Compound	Symmetry	System	Theory	Remark	Result
CsNa2NbO4	I-42m	-	r²SCAN	-	atomic volume 17.9 Å^3/atom
AlCoIrMn	P4/nmm, no. 129	-	r²SCAN	without LO-TO splitting	highest phonon wavenumber at q = 0 (without LO–TO splitting) 349 cm⁻¹
MoRu5	Cmmm	at 6 GPa	PBEsol	-	reflectivity at 589 nm 71.20 %; optical constant n at 589 nm 3.639; optical constant n at 193 nm 0.752
Cd5S4Se	I4/m, no. 87	+1% axial strain in the [001] direction	HSE03	-	strong-absorption onset (α = 10 μm⁻¹) 2.987 eV; reflectivity at 589 nm 25.98 %; optical constant n at 589 nm 3.079; extinction coefficient at 589 nm 0.007; optical constant n at 193 nm 1.615; extinction coefficient at 193 nm 1.972